Computed values

Q: What does r²SCAN+rVV10//rev-vdW-DF2 give for the O-transfer step from adsorbed CCCH2CH2CH(O)CO to the Ir(100) surface, CCCH2CH2CH(O)CO* → CCCH2CH2CH(C)O* + O* (remark: not checked against measurements)?
A: The ΔEr (each adsorbed species calculated separately) is 0.11 eV.

Task: estimate the PBEsol result for O substituting for N at the Σ7 (21-30) twin boundary in WC-type TaN (solute concentration at the boundary of 1 atom/0.90 nm²) (remark: not checked against measurements).
Answer: impurity segregation energy at the most favourable site with respect to a substitutional lattice site in bulk TaN (negative = exothermic) -1.25 eV

Task: estimate the RPBE ΔSCF on r²SCAN+rVV10 geometries result for a surface Al atom (bonded to 9 Al, and to C of the adsorbate; 0.1 Å above the adsorbate-free surface's top heavy atom; one of 2 alike) beside the adsorbed product of the step W(CO)5* → W(CO)4* + CO* (earlier: W(CO)6 dissociates at its bond to CO) on pristine aluminum (111) substrate (adsorption density 0.91 nm⁻²) (remark: its lab check passed, but had no case like this; the product may have lower forms).
Answer: Al 2p3/2 core-level binding energy (CLBE, Fermi-level reference, aligned to one measured peak) 72.87 eV and Al 2p3/2 relative binding energy (substrate line set to zero) 0.22 eV

Task: estimate the HSE06 result for Te on Si's site next to Te on Si's site in diamond cubic Si (space group Fd-3m) (charge +1, spin 1/2, about C3v symmetry, nucleus: Si with 3 Si at 2.33 to 2.35 Å and 1 Te at 2.57 Å, 4.88 Å from the atom with the most spin, mean of 3 alike) (remark: probably depends on the cell's size; the isotropic part lacks core polarization).
Answer: isotropic part of the ²⁹Si hyperfine tensor -1.91 MHz and anisotropic ²⁹Si hyperfine constant b (A∥ = a + 2b) -0.81 MHz

Task: estimate the HSE06 result for the Y_Al-Mg_Al complex in alpha-Al2O3 (charge +2, spin 3/2, about C1 symmetry, nucleus: O with 3 Al at 1.87 to 2.02 Å, 4.75 Å from the atom with the most spin).
Answer: principal component of A(¹⁷O) with the smallest absolute value 20.7 MHz, intermediate-magnitude principal value of the ¹⁷O hyperfine tensor 20.8 MHz, largest-magnitude principal value of the ¹⁷O hyperfine tensor -86.4 MHz and core spin-polarisation contribution to A_iso(¹⁷O) 30.1 MHz

Q: What does r²SCAN on HSE06 geometries give for Cd on Ga's site next to Cd on Ga's site in zinc-blende GaP (space group F-43m) (charge -1, spin 1/2, about C2v symmetry)?
A: The total spin-up minus spin-down population of the Cd atoms is 0.07 electrons, the total spin-up minus spin-down population of the Ga atoms is 0.04 electrons and the total spin-up minus spin-down population of the P atoms is 0.89 electrons.

Q: What does HSE06 on r²SCAN+rVV10 geometries give for layered hexagonal ZnO alloyed with Cd (8.33% of the cation sublattice), flat layers imposed (εxx = εyy = +3% referred to the wurtzite phase's (0001) plane, one SQS realization, Zn44Cd4O48) (remark: this method missed its lab check)?
A: The calculated Eg (counting any defect levels) is 2.6 eV.

Task: estimate the ωB97M-V/C-PCM//B3LYP-D4 result for the aqueous cleavage of the Ta-N bond of TaO(OH)2-NHTaO(OH)2 (a cluster model of the oxidised surface of a nitride of Ta) by HF2⁻ (3 further explicit waters, etchant at 1 mol/L, a path on which the metal first binds the new group) (remark: this method missed its lab check; includes the metal's uptake of water; the metal may hold too few waters; forms with a further bridge, which can be much lower, were left out).
Answer: relative Gibbs energy of the post-reaction complex (25 °C, separated reactants as zero) -298.9 kJ/mol